First-principles data

* tetragonal intermetallic Y5Sc3 (P4mm, No. 99), neutral Sc self-interstitial, 32-site supercell, μ_Sc at the Sc-rich limit: r2SCAN+SOC (remark: doubtful: it includes the strain energy of another functional's geometry) formation energy 1.16 eV
* tetragonal BaAg2InSe4 (barium silver indium selenide) (I-42m, No. 121): HSE12s (remark: doubtful: the average over energy may be far from the value at the Fermi level itself, and can even change the other way) N(E) within ~0.4 eV of E_F 0.251 states/eV per atom
* hexagonal Y3MnAl3Ge2 (yttrium manganese aluminum germanide) (P-62m, No. 189), (10-10) slab, 6.0 Å thick: PBEsol (remark: not the ground state) work function 3.34 eV
* tetragonal intermetallic VNi2Ga (110) (P4/mmm, No. 123), 5.6 Å thick: PBEsol γ_surf 2.03 J/m²
* orthorhombic SnSb3 (tin antimonide) (Pmm2, No. 25), substitutional Bi on the Sb site (next to 2 Sb and 4 Sn), 1/24 substitution: HSE06 (remark: doubtful: it includes the strain energy of another functional's geometry) substitution energy E_sub -0.02 eV
* Pt4Cu5Ge (P-1), (100) surface, 8.5 Å film: PBEsol γ_surf 1.90 J/m²
* monoclinic Na2LaSbTe2S2 (P2/m, No. 10): HSEsol bulk modulus B 35 GPa
* tetragonal LiYS2 (lithium yttrium sulfide) (I4_1/amd, No. 141), (101) slab, 9.7 Å thick: PBEsol electron affinity χ 3.56 eV